At the PET-OMat-S (machine-learned potential) level, the (010) surface of YAlN2 [Pna21] (7.0 Å film) shows a specific surface energy of 1.36 J m⁻².
At the r²SCAN+rVV10 level, MgTi4N5(010) surface [Immm, #71] (thickness t = 8.4 Å) shows a specific surface energy of 1.62 J m⁻².
At the r²SCAN+rVV10 level, Co3Ni(11-20) surface [R-3m, #166] (thickness t = 7.3 Å) (remark: doubtful: it includes the strain energy of another functional's geometry) shows a specific surface energy of 2.94 J m⁻².
According to GGA-PBEsol, Ba2CaIn2Sb4(010) surface [C2/m, #12] (thickness t = 10.2 Å) has a specific surface energy of 0.60 J m⁻².